When BaAsSe₃ (P2₁/c) is calculated with r2SCAN+rVV10, the elastic constant (C11) is 38.1 GPa, the elastic constant (C12) is 22.1 GPa, the elastic constant (C13) is 23.0 GPa, the elastic constant (C22) is 33.1 GPa, the elastic constant (C23) is 23.2 GPa and the elastic constant (C33) is 43.0 GPa.
We ran r2SCAN meta-GGA on MgNi₄Si₂ (I4/mcm) and found that its elastic constant (C11) is 226 GPa, its elastic constant (C12) is 124 GPa, its elastic constant (C13) is 146 GPa, its elastic constant (C33) is 266 GPa, its elastic constant (C44) is 71.5 GPa and its elastic constant (C66) is 20.1 GPa.
When Hf₂FeGe₂ (C2/m) is calculated with r2SCAN meta-GGA, the elastic constant (C46) is 2.5 GPa.
When NdRh3Si2 (P6/mmm) is calculated with r2SCAN meta-GGA, the elastic constant (C11) is 319 GPa, the elastic constant (C12) is 87.0 GPa, the elastic constant (C13) is 124 GPa, the elastic constant (C33) is 370 GPa and the elastic constant (C44) is 95.7 GPa.